DFT results

At the r2SCAN level, Ir substituting for Ge in GeSi<sub>3</sub> (P-4m2) (an ordered alloy) shows a shortest Ir–Si bond length, q = +1 of 2.32 angstrom, a distance of the Ir atom from the lattice site, charge +1 of 0.04 angstrom, a shortest Ir–Si bond length, q = -1 of 2.30 angstrom and a distance of the Ir atom from the lattice site, charge -1 of 0.06 angstrom.